With hybrid DFT (HSE06), we obtain for ZnCd3Hg2S6 in P1 a Voigt–Reuss–Hill shear modulus of 20.27 GPa, a modulus of elasticity (Hill average) of 54.78 GPa, an E_mix (ref. Cd2HgS3 and Zn2HgS3, both Cmc21) of 4.064 meV/atom, a Hill-averaged Poisson ratio of 0.351, a longitudinal sound speed in the polycrystalline material of 3.972 km/s and a S-wave velocity of the polycrystalline material of 1.903 km/s.

With r2SCAN+rVV10, we obtain for trigonal zirconium tin platinum sulfide ZrSnPt2S8 in #156 a length of lattice vector a of 3.606 Å and a cell parameter along the c axis of 22.02 Å.

With DFT (r2SCAN), we obtain for a (1 1 0) slab of cubic francium niobium bromide Fr2NbBr6 in #225 (7.6 Å thick layer) an E_surf of 0.11 J/m^2.

Calculations on a Ga-for-Al substitution in tetragonal Ta4NiAl intermetallic in #124 (1/4 substitution) with hybrid DFT (HSE06) yield a substitutional energy of -0.37 eV.